Computed values

Q: What does HSE give for chalcopyrite copper aluminum selenide?
A: The assured n-type complexity factor calculated with the HSE06 hybrid functional is 0.9, the assured electron density-of-states effective mass (HSE06) is 0.16 m₀, the minimum direct CB1–CB2 splitting near the CBM (HSE06, up to 5 eV) is 0.40 eV and the average effective mass of the heavier carrier (HSE06) is 0.77 m₀.

Q: What does HSE give for CaCd2P2 in P-3m1?
A: The assured n-type complexity factor calculated with the HSE06 hybrid functional is 0.9, the assured electron density-of-states effective mass (HSE06) is 0.14 m₀, the minimum direct CB1–CB2 splitting near the CBM (HSE06, up to 5 eV) is 0.19 eV and the average effective mass of the heavier carrier (HSE06) is 0.57 m₀.

Task: estimate the HSE result for CaPbSe2 in P4/mmm.
Answer: assured n-type complexity factor calculated with the HSE06 hybrid functional 1.7, assured electron density-of-states effective mass (HSE06) 0.10 m₀, minimum direct CB1–CB2 splitting near the CBM (HSE06, up to 5 eV) 1.27 eV and average effective mass of the heavier carrier (HSE06) 0.08 m₀